Calculated properties

Be on Ru's site in amorphous Ru37Ta37N26, mean over sites / DFT-r2SCAN (remark: not checked against measurements; a learned potential made the glass; only 2 sites gave a value; sites were chosen for an easy hop of the host's atom) / vacancy exchange barrier with a neighboring Ru vacancy 0.83 eV
Hf on Ru's site in amorphous Ru50Zr50, mean over sites / RPBE on r²SCAN geometries (remark: not checked against measurements; a learned potential made the glass; only 2 sites gave a value; sites were chosen for an easy hop of the host's atom) / vacancy exchange barrier with a neighboring Ru vacancy 0.92 eV